Simulation summary

DFT-r2SCAN run on Y4MgAuZn2 (#166) finished: maximum ρλ over the transport axes = 18.9 ×10⁻¹⁶ Ω m²
DFT-r2SCAN run on Ag2In8Ga3 (#65) finished: calculated energy band gap = 0.00 eV
DFT-r2SCAN run on Ni3Be2Si2 (R3m) finished: absorption cross section per unit volume of a small sphere in water from 400 to 700 nm = 25 μm²/μm³, absorption cross section per unit volume of a small sphere in water from 700 to 1350 nm = 5.9 μm²/μm³
DFT-r2SCAN run on Sr2ZnGa (#123) finished: g(EF) = 0.65 per eV per atom
DFT-r2SCAN run on ErPaN2Se (#107) finished: effective mass of electrons in the (001) plane = 1.3 m_0, electron effective mass along [001] = 3.0 m_0
DFT-r2SCAN run on MgCoRh2N (#123) finished: reflectivity for light of wavelength 450 nm = 49 %, reflectivity for light of wavelength 550 nm = 55 %, reflectivity for light of wavelength 633 nm = 63 %, reflectivity for light of wavelength 650 nm = 63 %
r²SCAN+rVV10 run on SrSnOTe (#62) finished: average Sr Bader charge = 1.55 e, average Sn Bader charge = 0.85 e, average O Bader charge = -1.40 e, average Te Bader charge = -1.01 e
DFT-r2SCAN run on Pd4SnSe8 (#216) finished: interband part of Im ε(ω) at a photon energy of 3 eV = 10, interband part of Im ε(ω) at a photon energy of 5 eV = 5.0
DFT-r2SCAN run on Ca3Pd8In (R3m) finished: interband part of Im ε(ω) at a photon energy of 3 eV = 9.7, interband part of Im ε(ω) at a photon energy of 5 eV = 5.7
r²SCAN+rVV10 run on Ba6Se3SBr2 (#12) finished: bare plasma frequency ωpl = 3.23 eV, √⟨v_F²⟩ = 6.67 ×10⁵ m/s, figure of merit ρ0λ = 32.3 ×10⁻¹⁶ Ω m², minimum plasma frequency = 2.97 eV, largest intraband plasma frequency = 3.41 eV, ρλ product along the best axis = 29.7 ×10⁻¹⁶ Ω m²
DFT-r2SCAN run on MnCo2Al3 (#123) finished: interband part of Im ε(ω) at a photon energy of 0.5 eV = 41, interband part of Im ε(ω) at a photon energy of 0.75 eV = 34, interband part of Im ε(ω) at a photon energy of 1 eV = 27, interband part of Im ε(ω) at a photon energy of 1.25 eV = 25, interband part of Im ε(ω) at a photon energy of 1.5 eV = 22, interband part of Im ε(ω) at a photon energy of 2 eV = 16
DFT-r2SCAN run on EuYbSi4N7 (#186) finished: bare plasma frequency ωpl = 0.45 eV, √⟨v_F²⟩ = 0.38 ×10⁵ m/s, figure of merit ρ0λ = 99.2 ×10⁻¹⁶ Ω m², minimum plasma frequency = 0.07 eV, largest intraband plasma frequency = 0.55 eV, ρλ product along the best axis = 67.2 ×10⁻¹⁶ Ω m²
DFT-r2SCAN run on Ti2PdZn (#139) finished: nearest-neighbour bond length d(Pd–Zn) = 2.78 Å, first-neighbor distance r(Ti–Ti) = 2.78 Å
r²SCAN+rVV10 run on PbMgGeCl6 (#163) finished: volume per atom = 26.1 Å^3/atom
r²SCAN+U run on SrMnO3 (C2/m) finished: E_form = -2.51 eV atom⁻¹
DFT-r2SCAN run on TiPt3 (#59) finished: partial DOS of Ti 3d states at EF per eV and Ti atom = 0.36, partial DOS of Pt 5d states at EF per eV and Pt atom = 0.30